When Cl on C's site next to interstitial H in 4H-SiC in P63mc (4H polytype, charge +1, C1 symmetry, local vibrational mode: the 2nd highest of 3, a bend or wag of H across its bond to Si) is calculated with RPBE at r2SCAN's lattice, the harmonic wavenumber is 1372 cm-1.
When the band of the antisymmetric Si-O stretch of O bonded to two Si (one mode per cell) at the reacting site after the step O-H* + SiPh(OMe)3 → O-SiPh(OMe)2* + MeOH on OH-terminated amorphous SiO2 (4.1 OH nm⁻²) (1.5 nm² supercell) is calculated with r2SCAN+rVV10 (remark: such values missed their lab check in r2SCAN+rVV10; one small patch, and a learned potential made the glass; the product may have lower forms), the harmonic wavenumber is 1027 cm-1 and the harmonic wavenumber after deuteration (H → D) is 1031 cm-1.
When the Ge_La–N_O center in hexagonal lanthanum(III) oxide (charge +2, at a 4-fold site of O, C1 symmetry, further mode above the host's phonon bands: the only one, largest on an O with 1 Ge, 3 La, 5 O and 1 N as neighbours) is calculated with r²SCAN (remark: further local modes may be missing), the harmonic wavenumber is 706 cm-1.
When gaseous TiI2 (name: titanium diiodide) is calculated with ωB97X-D3(BJ), the harmonic wave number ν̃ of vibration 1 of 4 in order of increasing energy is 26 cm-1, the harmonic wave number ν̃ of vibration 2 of 4 in order of increasing energy is 29 cm-1, the harmonic wave number ν̃ of vibration 3 of 4 in order of increasing energy is 152 cm-1 and the harmonic wave number ν̃ of vibration 4 of 4 in order of increasing energy is 360 cm-1.
We ran rev-vdW-DF2 on the band of the Si-B stretch of BH2 bonded to Si (mixed with the motion of the slab's own bonds; one mode per cell) at the reacting site after the step BH3(g) → BH2* + H* (at two bonded surface atoms (bare Si and bare Si)) on otherwise H-passivated (110) surface of Si (1.3 nm² supercell) (remark: the product may have lower forms) and found that its harmonic wavenumber is 659 cm-1.
We ran r2SCAN+rVV10 on a gain peak (mostly the scissor of NH2 bonded to two Si) in the infrared difference spectrum (after less before, reacting groups only, field normal to the surface, 20 cm-1 line width) of the step N-MoF5* + NH3 → N-MoF4(NH2)* + HF (earlier: MoF6 binds at N-H and loses F as HF; one surface proton had also moved) on β-Si3N4(0001) with 6.0 NH2 and 6.0 NH per nm² (1.5 nm² cell) (remark: such values missed their lab check in r2SCAN+rVV10; the product may have lower forms) and found that its harmonic wavenumber is 1576 cm-1.
When the N_i–N_i center in monoclinic hafnium dioxide (charge -2, at a 3-fold site of O, C1 symmetry, local vibrational mode: the only one, mainly a stretch of N-N) is calculated with r²SCAN (remark: its lab check passed, but had no case like this), the harmonic wavenumber is 1585 cm-1 and the harmonic LVM frequency (defect nitrogen pair as ¹⁵N¹⁵N instead of ¹⁴N¹⁴N) is 1531 cm-1.
When the band of the Si-H stretch of SiH bonded to two Cl and Si (one mode per cell) at the reacting site after the step SiH2Cl2(g) → SiHCl2* + H* (at the two atoms of one dimer (bare Si and bare Si)) on clean Si0.75Ge0.25(001)-2×1 (2.4 nm² supercell) is calculated with GGA-PBEsol (remark: the product may have lower forms), the harmonic wavenumber is 2142 cm-1.
When the band of the bend of OH bonded to two Al (the 3rd highest in wavenumber of 4 such; 2 modes per cell) at the reacting site after the step O-H* + Hf(MeCp)2Me(OMe) → O-Hf(MeCp)2(OMe)* + CH4 on hydroxylated α-Al2O3(0001), with 15.3 bridging OH per nm² (1.4 nm² cell) is calculated with r2SCAN+rVV10 (remark: such values missed their lab check in r2SCAN+rVV10; the product may have lower forms; less sure, as it couples to atoms that were held), the harmonic band position averaged over modes with intensities as weights is 681 cm-1.
When gaseous VBr3⁻ (quartet, anion of: vanadium tribromide) is calculated with ωB97X-D3(BJ), the harmonic wave number ν̃ of vibration 1 of 6 in order of increasing energy is 49 cm-1, the harmonic wave number ν̃ of vibration 2 of 6 in order of increasing energy is 50 cm-1, the harmonic wave number ν̃ of vibration 3 of 6 in order of increasing energy is 89 cm-1, the harmonic wave number ν̃ of vibration 4 of 6 in order of increasing energy is 187 cm-1, the harmonic wave number ν̃ of vibration 5 of 6 in order of increasing energy is 307 cm-1 and the harmonic wave number ν̃ of vibration 6 of 6 in order of increasing energy is 308 cm-1.
We ran RPBE at r2SCAN's lattice on the point defect H_i in IGZO in P2/m, no. 10 (Ga and Zn ordered in rows, charge +1, C1 but nearly Cs symmetry, local vibrational mode: the 3rd highest of 3, a bend or wag of H across its bond to O) (remark: may lie within the host's longitudinal optical band) and found that its harmonic wavenumber is 702 cm-1.
We ran r²SCAN on the Ga_Hf–N_O center in HZO in Pc, no. 7 (polar orthorhombic phase, Hf and Zr in alternate (001) planes, charge +2, at a 4-fold site of O, C1 symmetry, local vibrational mode: the only one) (remark: its lab check passed, but had no case like this) and found that its harmonic wavenumber is 945 cm-1, its harmonic wavenumber after ¹⁴N → ¹⁵N isotopic substitution at the defect N atom is 926 cm-1 and its ¹⁸O-labelled mode wavenumber in the harmonic approximation (label replacing one ¹⁶O at 1.43 Å from the N of the defect) is 932 cm-1.
We ran ωB97X-D3(BJ) on gaseous Ir(OH)⁻ (quartet, anion of: hydroxoiridium) (remark: a ground state's spin is unsure) and found that its harmonic wave number ν̃ of vibration 1 of 3 in order of increasing energy is 474 cm-1, its harmonic wave number ν̃ of vibration 2 of 3 in order of increasing energy is 696 cm-1 and its harmonic wave number ν̃ of vibration 3 of 3 in order of increasing energy is 3811 cm-1.
When gaseous HCN (name: hydrogen cyanide) is calculated with ωB97X-D3(BJ), the harmonic wave number ν̃ of vibration 1 of 4 in order of increasing energy is 786 cm-1, the harmonic wave number ν̃ of vibration 2 of 4 in order of increasing energy is 788 cm-1, the harmonic wave number ν̃ of vibration 3 of 4 in order of increasing energy is 2240 cm-1 and the harmonic wave number ν̃ of vibration 4 of 4 in order of increasing energy is 3462 cm-1.
We ran rev-vdW-DF2 on the band of the in-plane vibration of H bonded to three Ru (the lower in wavenumber of 2 such; one mode per cell) at the reacting site after the step aniline → NHPh* + H* (aniline dissociates at a bond to H) on adsorbate-free Ru(0001) (1.0 nm² supercell) (remark: such values missed their lab check in r2SCAN+rVV10; the product may have lower forms) and found that its harmonic wavenumber is 737 cm-1.
When gaseous PFBr2⁺ (doublet, cation of: dibromofluorophosphine) is calculated with ωB97X-D3(BJ), the harmonic wave number ν̃ of vibration 1 of 6 in order of increasing energy is 130 cm-1, the harmonic wave number ν̃ of vibration 2 of 6 in order of increasing energy is 240 cm-1, the harmonic wave number ν̃ of vibration 3 of 6 in order of increasing energy is 273 cm-1, the harmonic wave number ν̃ of vibration 4 of 6 in order of increasing energy is 422 cm-1, the harmonic wave number ν̃ of vibration 5 of 6 in order of increasing energy is 567 cm-1 and the harmonic wave number ν̃ of vibration 6 of 6 in order of increasing energy is 980 cm-1.
We ran GGA-PBEsol on the band of the O-H stretch of OH bonded to Ga (6 modes per cell) on GaAs(110) with all Ga on-top sites singly occupied by OH and all As on-top sites by H (1.4 nm² supercell) and found that its harmonic band position averaged over modes with intensities as weights is 3676 cm-1.
We ran GGA-PBEsol on the P_Se–V_Se center in 2H-tungsten diselenide in P63/mmc, no. 194 (2H polytype, at the measured lattice, charge 0, C3v symmetry, local vibrational mode: the highest of 2) and found that its harmonic wavenumber is 377 cm-1.
We ran RPBE at r2SCAN's lattice on N on O's site next to N on O's site in Si2N2O in Cmc21 (charge +2, C1 but nearly Cs symmetry, local vibrational mode: the 2nd highest of 2, in a phonon gap) (remark: its lab check passed, but had no case like this) and found that its harmonic wavenumber is 836 cm-1.
When the point defect H_i in molybdenite (molybdenum(IV) sulfide) in P63/mmc, no. 194 (2H polytype, at the measured lattice, charge +1, C3v symmetry, local vibrational mode: the 2nd highest of 2, a bend or wag of H across its bond to S, 2-fold degenerate) is calculated with GGA-PBEsol, the harmonic wavenumber is 504 cm-1.
When gaseous POCl2 (name: dichlorooxophosphorus) is calculated with ωB97X-D3(BJ), the harmonic wave number ν̃ of vibration 1 of 6 in order of increasing energy is 199 cm-1, the harmonic wave number ν̃ of vibration 2 of 6 in order of increasing energy is 284 cm-1, the harmonic wave number ν̃ of vibration 3 of 6 in order of increasing energy is 338 cm-1, the harmonic wave number ν̃ of vibration 4 of 6 in order of increasing energy is 508 cm-1, the harmonic wave number ν̃ of vibration 5 of 6 in order of increasing energy is 566 cm-1 and the harmonic wave number ν̃ of vibration 6 of 6 in order of increasing energy is 1272 cm-1.
When the band of the N-H stretch of weakly hydrogen-bonded NH bonded to three Al (one mode per cell) at the reacting site after the step N-H* + SiMe3(NMe2) → N-SiMe3* + HNMe2 on AlN(10-10) with all Al on-top sites singly occupied by NH2 and all N on-top sites by H (0.9 nm² supercell) is calculated with GGA-PBEsol (remark: the product may have lower forms), the harmonic wavenumber is 3267 cm-1.